## oxygen-deficient ferroelectric o-phase ZrO2 (Pca2_1), uncompensated, O-site vacancy fraction 3.12%, +2% biaxially strained (111) film, modeled with a cell of Zr32O62
DFT (r2SCAN) results
remark: not checked against measurements
calculated band gap (counting any defect levels): 1.5 eV